Computed values

the gas-phase reaction SiI3N(C(CH3)(NCH3))(CH3) → SiI2N(C(CH3)(NCH3))(CH3) + I was studied in r²SCAN-D4//PBE0-D3(BJ), where its enthalpy change for the reaction at 298 K equals 253.1 kJ mol⁻¹. Within RPBE//PBE0-D3(BJ), the gas-phase reaction Al(N(CH3)2)3 → Al(N(CH3)2) + CH3N(CH3)N(CH3)CH3 (remark: not checked against measurements) is found to have an enthalpy change for the reaction at 298 K of 310.0 kJ mol⁻¹.